{"compound": "hcp Ru(0001) with one adsorbed Cl atom per cell", "system": "101 Å² surface cell", "method": "PBEsol + Boltzmann transport", "remark": "the same calculation in r2SCAN missed its lab check", "diffuse scattering fraction 1 - p (0 for specular scattering)": 0.165, "(ρ − ρ_bulk)·d per surface of a thick film [μΩ cm nm]": 1.19, "σd (diffuse scattering, per defect) [Å²]": 13.2, "increase in ρt over the clean surface, normalized to 1 defect per nm² [μΩ cm nm]": 0.95}